BN in F-43m, No. 216, nearest-neighbor C_B–V_B pair, charge 0, spin 1, about Cs symmetry, nucleus: N with 3 B at 1.51 to 1.52 Å, 2.75 Å from the atom with the most spin, mean of 2 alike
functional: r2SCAN on HSE06 geometries
remark: in a test radical the isotropic part was over 25% off the all-electron value
¹⁴N Fermi contact hyperfine constant: 30.8 MHz
¹⁴N anisotropic hyperfine constant b (A∥ = a + 2b): 14.1 MHz

an O vacancy with Mg in place of Hf beside it near the interface of amorphous HfO2 on amorphous SiO2, 1.2 Å into the amorphous HfO2 from interface 1
functional: r2SCAN meta-GGA
remark: one site in one model; a nearby site is lower; a lower state of another sort isn't counted; a lower structure may be missing; not checked against measurements
passivation reaction energy (negative if exothermic) exchanging atoms with hcp Mg and hcp Hf (Fermi level at mid-gap of amorphous HfO2): 1.34 eV

gaseous CoCp(CO)(py)⁺, doublet, cation of: carbonyl(cyclopentadienyl)(pyridine)cobalt
functional: PBE0-D3(BJ)//ωB97X-D3(BJ)
ΔEel(doublet → quartet): 0.55 eV

gaseous CHCl3, name: trichloromethane
functional: binary-encounter-Bethe (BEB) theory on G0W0 levels//ωB97X-D3(BJ)
remark: not checked against measurements
electron-impact ionisation rate coefficient for Maxwellian electrons at kT = 2 eV: 1.9e-16 m³/s
electron-impact ionisation rate coefficient for Maxwellian electrons at kT = 3 eV: 2e-15 m³/s
electron-impact ionisation rate coefficient for Maxwellian electrons at kT = 5 eV: 1.5e-14 m³/s
electron-impact ionisation rate coefficient for Maxwellian electrons at kT = 10 eV: 8.3e-14 m³/s

wurtzite OZn in P63mc, No. 186, point defect Mn_Zn, charge 0, spin 5/2, about C3v symmetry, nucleus: O with 3 Zn at 1.96 to 1.97 Å and 1 Mn at 2.04 Å, 2.04 Å from the atom with the most spin
functional: DD-PBE0 on HSE06 geometries
isotropic ¹⁷O hyperfine constant A_iso: -6.65 MHz
anisotropic part b of the ¹⁷O hyperfine interaction (A∥ = a_iso + 2b): -0.62 MHz
electric quadrupole interaction constant eQV_zz/h of O-17: 1.45 MHz
Voronoi spin population of the atom: 0.076 electrons

rutile GeO2, vanadium dopant on a Ge site, charge 0, spin 1/2, about D2h symmetry, nucleus: V with 6 O at 1.91 to 1.92 Å, part of the defect and with the most spin
functional: HSE06 hybrid DFT
remark: transition-metal guests' couplings missed their lab check; the orbital term is left out, and may be large
isotropic part of the ⁵¹V A tensor: -105 MHz
⁵¹V anisotropic hyperfine coupling constant b (A∥ = A_iso + 2b): -109 MHz

m-HfO2, nearest-neighbor Si_Hf–Ti_Hf pair, lowest-energy configuration for each charge state
functional: r2SCAN meta-GGA
remark: not checked against measurements
defect relaxation volume in charge state -1 at EF = E_VBM: 0.6 Å^3
Ω_rel for q = -1 with EF at the conduction-band minimum: -0.3 Å^3

outward C diffusion at Ti(0001), 1.9 C atoms/nm², from the lowest-energy site at a depth of 2.15–4.3 Å to the lowest-energy site within 2.15 Å below the surface
functional: RPBE on rescaled rev-vdW-DF2 geometries
remark: the same calculation in rev-vdW-DF2 missed its lab check; magnetic, but relaxed without spin; a whole plane shifted sideways, so it may depend on the slab's size
overall energy barrier without zero-point correction: 1.83 eV

hydroxylated hexagonal La2O3(0001), with 10.0 OH per nm², band of the antisymmetric La-O stretch of OH bonded to three La (mixed with the bend of OH bonded to three La; one mode per cell) at the reacting site before the step O-H* + SiMe3(NMe2) → O-SiMe3* + HNMe2, 1.2 nm² cell
functional: DFT (PBEsol)
remark: not checked against measurements; one of several forms of this termination; less sure, as it couples to atoms that were held
IR intensity per cell from the dynamic dipole normal to the surface: 0.6 km/mol

PH3 on Ge(111) terminated by one H atom per surface Ge atom, molecular adsorption, coverage 0.80 nm⁻²
functional: r2SCAN+rVV10
remark: not checked against measurements
electronic adsorption energy ΔE_ads, exothermic negative: -0.13 eV

reaction N2H4* → 2 NH2* on Ru(0001) precovered with 1.3 chd per nm², 1.59 nm² cell, chd: 1,3-cyclohexadiene
functional: RPBE//rev-vdW-DF2
remark: the search may have missed a lower arrangement of the layer; any barrier to entering the layer is left out
transition-state energy relative to the gas-phase reactant: -0.08 eV

tetragonal (P42/nmc) ZrO2 with Si on 3.12% of the cation sites and Sn on 3.12% of the cation sites, stress-free, one quasi-random Zr30SiSnO64 cell
functional: DFT (PBEsol)
remark: not checked against measurements
average ion-clamped dielectric constant ε∞: 5.50

the reaction MoOF4* → MoOF3* + F* on Mo(110) precovered with 10.7 F per nm², 1.12 nm² cell
functional: rev-vdW-DF2
remark: the layer has a lower arrangement that the search missed; the layer rearranges into a higher form than its reference, and a lower one may exist
r(Mo···F) of the scissile bond in the transition structure: 2.79 Å
absolute value of the transition-state imaginary frequency, frozen slab: 8 cm^-1
net Bader charge of the adsorbate at the transition state: -1.71 e
ΔZPE‡ (forward): -0.01 eV

bixbyite In2O3 in Ia-3, No. 206, point defect Ni_i, defect charge +4, conc. 1E20 cm-3, temp. 300 K, relaxation-time approx., w/o free-carrier scattering
functional: HSE06 (partly with r2SCAN force constants) + T-matrix and Boltzmann transport
remark: the same calculation in r2SCAN missed its lab check on dopants that give free carriers; the defect's scattering is probably a little low
upper cutoff frequency for 50% of the cumulative phonon thermal conductivity: 1.2 THz
MFP at the 50% point of the phonon thermal conductivity accumulation function: 150 nm

perovskite (SrZrO3)_8 containing 2 substitutional Hf at Zr positions, one stress-free SQS supercell, P21/m symmetry, apc ≤ bpc ≤ cpc
functional: DFT (PBEsol)
remark: not checked against measurements
lattice parameter along the a axis: 4.078 Å
length of lattice vector b: 4.088 Å
c-axis lattice constant: 4.088 Å
volume per f.u.: 68.16 Å^3
average cation–anion–cation bond angle between linked octahedra: 155.4 °
max(abs(α − 90°), abs(β − 90°), abs(γ − 90°)): 0.5 °

V_O near the a-ZrO2/a-Al2O3 interface, in the amorphous Al2O3, 0.9 Å away from interface 1
functional: HISS
remark: one site in one model; a metastable level in HSE06; includes a wider rearrangement of the stack; the same calculation in HSE06 missed its lab check
+1/0 trap level above the valence band edge of amorphous ZrO2: 4.31 eV

[Mo(C5H7O2)(H2O)4]2+ in water, octahedral, quartet, ligand bound by 2 carbonyl O; ligand, in any protonation state: acetylacetonate
functional: B3LYP-D4/C-PCM with 12 explicit outer waters
average bond distance between Mo and the ligand's carbonyl O: 2.065 Å
d_avg(Mo–OH₂): 2.142 Å
number of solute–outer water hydrogen bonds with the solute as donor: 8
count of accepted hydrogen bonds from outer-sphere water: 2

the reaction Ru(CO)5* → Ru(CO)4* + CO* on Al-terminated RuAl(100) precovered with 16.1 H per nm², 1.61 nm² cell
functional: optB88-vdW//rev-vdW-DF2
remark: the same calculation in rev-vdW-DF2 missed its lab check on clean surfaces' barriers; any barrier to entering the layer is left out
transition-state energy relative to the gas-phase reactant: -2.09 eV

rutile O2Sn, point defect Au_Sn, charge -1, spin 1, about D2h symmetry, nucleus: O with 3 Sn at 2.04 to 2.08 Å, 4.7 Å from the atom with the most spin, mean of 2 alike
functional: HSE06 hybrid DFT
remark: the ground state is unsure
isotropic ¹⁷O hyperfine constant A_iso: -7.65 MHz
anisotropic part b of the ¹⁷O hyperfine interaction (A∥ = a_iso + 2b): -1.10 MHz
electric quadrupole interaction constant eQV_zz/h of O-17: 6.49 MHz
nuclear quadrupole coupling asymmetry η: 0.13
Voronoi spin population of the atom: 0.013 electrons
integrated s spin density inside the atomic PAW sphere: 0.002 electrons

non-crystalline In–Ga–Zn oxide with [In]:[Ga]:[Zn] = 1:1:2, Ga atom (bonded to 4 O; 3.26 Å from the defect) at an O vacancy holding one H (charge -1; as H on metal; the missing O was bonded to 1 Ga and 2 Zn; nearest metals Zn at 1.6 Å, Ga at 1.7 Å, Zn at 2.1 Å, Zn at 3.2 Å and Ga at 3.3 Å)
functional: LAK on r2SCAN geometries
remark: such values missed their lab check; a learned potential made the glass; it may ionize in a larger cell; metals trap two of the electrons, and in HSE06 such forms are almost never as stable as charge +1; the sign means little, as η is near 1
⁷¹Ga C_Q: 7.7 MHz

ordered Hf0.5Zr0.5O2 in Pc, No. 7, nearest-neighbor C_O–Sr_Hf pair, atomically ordered alloy, global-minimum geometry for each charge state q
functional: r2SCAN meta-GGA
remark: not checked against measurements
defect relaxation volume in charge state -2 at EF = E_VBM: 18.4 Å^3
Ω_rel for q = -2 with EF at the conduction-band minimum: 14.3 Å^3
dE_f/dε_∥ ((001) biaxial strain, tension positive, charge state -2, EF = E_VBM): -212 meV/%
slope of defect formation energy vs. tensile strain, uniaxial stress along [100], charge -2, Fermi level at the valence band edge: -68 meV/%

dissociation step Co(CO)3(NO)(ad) → Co(CO)3(ad) + NO(ad) on Co/Si-terminated CoSi(100) precovered with 13.7 × 10¹⁴ Si atoms/cm², supercell area of 1.17 nm²
functional: r2SCAN+rVV10//rev-vdW-DF2
remark: the same calculation in rev-vdW-DF2 missed its lab check on clean surfaces' barriers; an adsorbed state may be short-lived; the surface itself rearranges; the slab's lower magnetic state isn't used
barrier height from the adsorbed reactant to the transition state: 0.49 eV

wurtzite AlN in P63mc, interstitial N next to interstitial N, charge -1, spin 1/2, about C1 symmetry, nucleus: Al with 5 N at 1.90 to 2.00 Å, 1.91 Å from the atom with the most spin
functional: HSE06 hybrid DFT
remark: the isotropic part lacks core polarization
²⁷Al isotropic hyperfine coupling constant: 9.67 MHz
²⁷Al dipolar hyperfine coupling b (A∥ = a_iso + 2b): 3.90 MHz

amorphous Ga-Zn-O with Ga:Zn = 5:1, Zn atom (bonded to 5 O; 3.53 Å from the defect) at an O vacancy (charge 0; the missing O was bonded to 3 Ga; nearest metals Ga at 1.5 Å, Ga at 1.6 Å, Ga at 2.3 Å, Ga at 3.4 Å and Ga at 3.4 Å)
functional: r2SCAN meta-GGA
remark: not checked against measurements; a learned potential made the glass; with the core hole its sign may differ
initial-state contribution to the Zn 1s binding energy shift from the average over Zn atoms in the defect-free film: -0.31 eV
initial-state ΔBE(Zn 1s) vs. the same atom without the defect: -0.05 eV

MgO in Fm-3m, Cu on Mg's site, net spin 1 μB at charge 0 and 0 μB at charge -1
functional: HSE06 hybrid DFT
remark: such energies were too low in their lab check
vertical photoluminescence energy for electron capture at charge 0: 1.31 eV
Franck-Condon photoionization energy for electron release from charge -1: 4.12 eV
vertical luminescence energy for valence-band hole capture, initial defect charge -1: 2.42 eV
vertical excitation energy from the VBM to the defect level, initial charge state 0: 5.23 eV

InGaZnO4 (amorphous, quench rate = 270 K/ps), O atom (neighbours Ga at 1.78 Å (which has 4 O), Zn at 1.89 Å (4 O), Zn at 1.96 Å (6 O); 3.32 Å from the defect) at an O vacancy (charge +2; the missing O was bonded to 1 Ga and 2 Zn; nearest metals Ga at 2.0 Å, Ga at 3.0 Å, Zn at 3.0 Å, Zn at 3.0 Å and Ga at 3.1 Å), broadened by 1 eV, energy scale aligned to the experimental peak of ZnO
functional: LAK with a full core hole on r2SCAN geometries
remark: not checked against measurements; a learned potential made the glass; includes a lasting rearrangement of the glass
oxygen K-edge photoabsorption cross section at peak 1 of 3: 0.75 Mb
X-ray absorption cross-section σ at the 2nd of 3 O K-edge peaks: 1.07 Mb
O K-edge NEXAFS cross section at the 3rd of 3 maxima: 0.36 Mb

bromine-doped cubic-phase ZnS (F-43m) (Br on 1.56% of S sites, 4.0×10²⁰ Br atoms per cm³), neutral dopants on a regular lattice, r2SCAN cell of the dopant-free crystal, SOC off
functional: TASK on r2SCAN geometries
remark: not checked against measurements
electron–dopant scattering potential (rms matrix element × cell volume) for states 0.51 Å⁻¹ apart and 0.81 eV from the band edge: 86 eV Å³

Cu in Fm-3m, No. 225, pair of substitutional Co and Cl atoms on the Cu sublattice, 108-site supercell, pair separation 2.37 Å, lattice-site separation 2.53 Å, 4 common host neighbors
functional: PBEsol on rescaled r2SCAN geometries
remark: the same calculation in r2SCAN missed its lab check on indium's pairs in Cu and Ag
pair binding energy (positive when binding is favorable): 0.061 eV

sphalerite-structure AlN:(Ca,Ge) with 4.17 at.% Ca and 4.17 at.% Ge relative to all cations, fully relaxed, single Al44Ca2Ge2N48 SQS
functional: r2SCAN+rVV10
ECN of N: 3.9
average first-shell bond length of N: 1.896 Å

M-phase (P21/c) HfO2 (-111) film with 6 layers of metal ions and vacuum on both sides, no surface passivation, Sm incorporated mid-film on Hf sites, 2 per 44 Å² cell along with 1 oxygen vacancy
functional: r2SCAN+rVV10
remark: not checked against measurements
mean Δ bond vector, doped vs undoped, cation layer 1 from the surface, symmetrized over both faces: 0.09 Å
mean Δ bond vector, doped vs undoped, cation layer 2 from the surface, symmetrized over both faces: 0.13 Å
mean Δ bond vector, doped vs undoped, cation layer 3 from the surface, symmetrized over both faces: 0.30 Å

amorphous SiO2 capped with amorphous Al2O3, Al atom (bonded to 3 O at 1.79 to 1.89 Å and 1 Al at 2.73 Å; 1.5 Å from the defect's centre; 2.1 Å into the amorphous Al2O3 from the interface) at an O vacancy (charge 0; 2.6 Å into the amorphous Al2O3 from the interface) in a stack
functional: r2SCAN ΔSCF on HSE06 geometries
remark: atoms' shifts narrowly missed their lab check; one small model of the interface; the frozen core made Al's shifts 12% off in test molecules
Al 2p core-level shift with respect to the mean binding energy in the interior of a-Al2O3 without the defect: -0.97 eV

the transition state of the gas-phase ligand exchange ScBr3 + SiCl4 → ScBr2Cl + SiBrCl3, singlet path
functional: ωB97X-D3(BJ)
r(Si–Br) for the bond being formed: 2.52 Å
Mayer's bond order for the nascent silicon-bromine bond: 0.66